Simulation summary

r2SCAN gives AlAsHf4N2 (#187) a λ at the reflectance dip of 600 nm and a R at the reflectance dip of 51 %. r2SCAN gives ordered FrMg0.5Zn1.5F6 (#166) a worst-axis ρ0λ of 124 ×10⁻¹⁶ Ω m² and a transport spin polarisation of -100 %.